Task: estimate the GGA-PBEsol result for Ti2V2NiZn in I-4m2 (remark: doubtful: the cell and its end members may not have kept one structure).
Answer: alloy formation enthalpy from the P4/mmm parent compounds Ti₄NiZn and V₄NiZn 82.48 meV/atom

Task: estimate the SevenNet-l3i5 (machine-learned potential) result for TiV3NiZn in I4/mmm (remark: doubtful: the cell and its end members may not have kept one structure).
Answer: alloy formation enthalpy from the P4/mmm parent compounds Ti₄NiZn and V₄NiZn 18.02 meV/atom